An unsupported Ø 1.24 nm nanowire with [111] axial orientation, made of Ta (space group Im-3m) (19 atoms per unit cell) was studied in r2SCAN (remark: magnetic here, unlike the bulk, perhaps spuriously; functionals differ widely on its moments), where its density of states at the Fermi level equals 1.15 states/(eV atom).